Computed values

DFT-HSE06 predicts that In2Ga3AlP6 (P-4m2) (remark: doubtful: it includes the strain energy of another functional's geometry) has a formation energy of -0.47 eV/atom.